{"formula": "wurtzite gallium nitride(10-10)", "sg": "P63mc, No. 186", "case": "11.0 Å film", "xc": "HSE06@PBE", "ionization energy [eV]": 6.53, "experiment": "GaN (P63mc): ionisation energy 7.5 eV (p-type; sum of electron affinity and band gap)"}
{"formula": "Se1 Te5 Zn6", "sg": "P-4m2, No. 115", "xc": "PET-OMAD-S (machine-learned potential)", "bulk modulus [GPa]": 50}